{"compound": "freestanding ZrO2 membrane with (-111) faces and 5 cation layers, derived from the monoclinic P21/c polymorph", "system": "uncapped, biaxial strain: -3%", "method": "r2SCAN+rVV10", "remark": "not checked against measurements", "in-plane stress along the cell's 6.56 Å edge (of the equally strained bulk crystal, positive if tensile) [GPa]": -13.12, "in-plane stress perpendicular to the cell's 6.56 Å edge (of the equally strained bulk crystal, positive if tensile) [GPa]": -14.94, "in-plane shear stress magnitude along the cell's 6.56 Å edge (of the equally strained bulk crystal) [GPa]": 1.81, "surface stress along the cell's 6.56 Å edge (positive if tensile) [N/m]": 3.63, "surface stress perpendicular to the cell's 6.56 Å edge (positive if tensile) [N/m]": 2.77, "magnitude of the shear surface stress along the cell's 6.56 Å edge [N/m]": 0.07}